Computed values

Within ωB97M-V/SMD//B3LYP-D4, aqueous-phase Si–O bond scission in the SiO2 cluster model Si(OSiH3)3-OH by HO2⁻ without O–O cleavage in the anion (3 extra explicit H2O, [etchant] = 1 M, associative pathway) (remark: this method missed its lab check) is found to have a solvation part of ΔG_act (continuum model, T = 25 °C) of -3.1 kJ/mol, a zero-point correction to the Gibbs free energy barrier at 25 °C of -5.0 kJ/mol, a thermal enthalpy correction to ΔG‡ (excluding ZPE) at 25 °C of -0.7 kJ/mol and an entropic component of the activation free energy (−TΔS, 25 °C) of 1.8 kJ/mol.